Crystal	Space group	Case	Method	Remark	Result	experimental value
Zr2Hf2C3N	R-3m, #166	-	TPSS	-	density of states within about 0.4 eV of the Fermi level 0.148 states/eV per atom	-
Bi2Au	-	thin (111)-oriented layer, about 8 Å thick	PBE	-	calculated band gap 0.00 eV	-
scandium(III) telluride	R-3m, #166	freestanding sheet, 3 layers	PBE+D3(BJ)	-	cleavage energy 0.44 J/m2	-
Ga2InPAs2	Imm2, #44	-	MACE-MPA-0+D3(BJ) (machine-learned potential)	-	volume 23.8 Å³/atom	-
B1 lead selenide	-	-	PBEsol	doubtful: it includes the strain energy of another functional's geometry	energy of formation -0.53 eV/atom	formation enthalpy = -23.8 kcal/mol, or -0.516 eV/atom (NaCl type, 298 K)
NaNCO(11-20) surface	R3m, #160	3.5 Å film	PBE	doubtful: it includes the strain energy of another functional's geometry	surface energy 0.24 J/m2	-
Si2CN4(100) surface	Aea2, #41	5.5 Å film	PBE	-	ionization energy 6.21 eV	-
CoAg	P-6m2	-	PET-OMat-S (machine-learned potential)	-	bulk modulus 125 GPa	-
ZrSiC2	R3m, #160	-	PBE0@PBE	-	calculated smallest direct gap 2.467 eV	-
sodium tetrachlorobismuthate	C2/m, #12	freestanding sheet, 1 layer	PBE+D3(BJ)	-	cleavage energy 0.18 J/m2	-
MgZn4SSe4	R3m	-	LDA	doubtful: it includes the strain energy of another functional's geometry	energy of formation -0.79 eV/atom	-
Al2GaIn2P5(11-20) surface	R3m, #160	8.0 Å film	r2SCAN0	-	calculated band gap 2.85 eV	-